Rb₂CdF₄(001) surface (space group I4/mmm, tetragonal), 20.7 Å thick layer
functional: DFT-HSE06
ionisation energy: 7.0 eV

CsBeF₃(001) surface (space group P2₁2₁2₁, orthorhombic), 12.9 Å thick layer
functional: DFT-PBEsol
ionisation energy: 7.2 eV

In2PAs (space group Pca21), (100) surface, 7.3 Å film
functional: DFT-HSE06
ionisation energy: 5.6 eV

PbHg4Se5 (space group Imm2), (100) surface, 8.8 Å film
functional: DFT (LDA)
ionisation energy: 5.2 eV

KAuC₂(110) surface (space group P4/mmm, tetragonal), 14.9 Å thick layer
functional: HSE12
ionisation energy: 5.8 eV

Cs₃NaTe₄(010) surface (space group Immm, orthorhombic), 6.5 Å thick layer
functional: DFT-PBEsol
ionisation energy: 2.9 eV

SrMgZn₂F₈(010) surface (space group Cmmm, orthorhombic), 10.6 Å thick layer
functional: DFT-r2SCAN
ionisation energy: 7.7 eV

GeSb2SeTe3 (space group Pm), sheet, 1 layer
functional: HSE06@PBE
remark: doubtful
ionisation energy: 5.5 eV

TiSiO4 (space group P-421m), (100) surface, 4.4 Å film
functional: TM
ionisation energy: 8.0 eV

UB₂O₆ (space group C2/c, monoclinic), nanosheet, 1L
functional: PBEsol+U+D4
ionisation energy: 8.2 eV

La₂S₃(010) surface (space group C2/m, monoclinic), 6.3 Å thick layer
functional: HISS
ionisation energy: 5.7 eV

Rb₂MnI₆(111) surface (space group Fm-3m, cubic), 6.4 Å thick layer
functional: HISS
ionisation energy: 6.4 eV

K₃OBr(100) surface (space group P4/mbm, tetragonal), 18.2 Å thick layer
functional: DFT-HSE06
ionisation energy: 2.2 eV

Cs₄ZnAs₂(11-20) surface (space group R-3m, rhombohedral), 6.2 Å thick layer
functional: DFT-r2SCAN
ionisation energy: 1.6 eV

Al₂Se₃ (space group P3m1, trigonal), nanosheet, 1L
functional: HLE17
remark: doubtful
ionisation energy: 8.1 eV

W₄MoS₇Se₃ (space group Cm, monoclinic), nanosheet, 2-layer slab
functional: rVV10
remark: doubtful
ionisation energy: 5.5 eV

SrCaSi₄(11-20) surface (space group P-3m1, trigonal), 3.9 Å thick layer
functional: HSEsol
remark: doubtful: this k-mesh is coarse for a metal
ionisation energy: 4.0 eV

Ca3N2 (space group R-3c), (10-10) surface, 7.1 Å film
functional: SCAN
ionisation energy: 2.1 eV

In₂Al₃PAs₄(010) surface (space group Cm, monoclinic), 8.2 Å thick layer
functional: HSE12
ionisation energy: 5.9 eV

antifluorite Li2S (space group Fm-3m), (110) surface, 22.1 Å film
functional: HSE06@PBE
ionisation energy: 6.1 eV

PbSnO3 (space group C2/m), (110) surface, 12.7 Å film
functional: DFT-PBEsol
ionisation energy: 5.4 eV

chalcopyrite LiAlTe₂(110) surface, 15.7 Å thick layer
functional: LAK
ionisation energy: 5.9 eV

BaV₂O₆(010) surface (space group C2/m, monoclinic), 5.6 Å thick layer
functional: DFT-HSE06
ionisation energy: 8.2 eV

CaAg₂SiSe₄(100) surface (space group I222, orthorhombic), 14.1 Å thick layer
functional: MS-PBEl
ionisation energy: 4.9 eV

ScSe₂, (001)-oriented film, thickness ~10 Å, Te replacing the outermost Se atoms
functional: TASK
ionisation energy: 4.4 eV

rock-salt AgBr(110) surface, 14.0 Å thick layer
functional: DFT-r2SCAN
ionisation energy: 5.7 eV
experiment: AgBr (Fm-3m): ionisation energy 6 eV (photoemission threshold)

Ga₂Se₃ (space group C2/m, monoclinic), nanosheet, 1L
functional: HISS
ionisation energy: 6.0 eV

In2PbF4 (space group I4/mmm), sheet, 4 layers
functional: DFT-HSE06
ionisation energy: 4.8 eV

CaWF₆(110) surface (space group Fm-3m, cubic), 8.9 Å thick layer
functional: DFT-r2SCAN
ionisation energy: 3.2 eV

Mg₂CdSe₂Te(100) surface (space group Cmc2₁, orthorhombic), 13.0 Å thick layer
functional: DFT-r2SCAN
ionisation energy: 6.1 eV

Cs₂MoOCl₅(100) surface (space group I4mm, tetragonal), 7.2 Å thick layer
functional: HSE12s
ionisation energy: 7.2 eV

Ca2ZnNAs (space group P21/m), (100) surface, 19.0 Å film
functional: DFT-PBEsol
ionisation energy: 2.3 eV